Calculated properties

tBuNH2 adsorbed on bare NiAl(110), coverage 1.08 × 10¹⁴ cm⁻², molecular state by rev-vdW-DF2 → min. d(N–Al), adsorbate N to surface Al 2.11 Å
NH2 adsorbed on Al-terminated γ-TiAl(110) by rev-vdW-DF2 → minimum bond length from adsorbed-species nitrogen to surface aluminum 1.98 Å, internal N-H bond length of the adsorbate 1.03 Å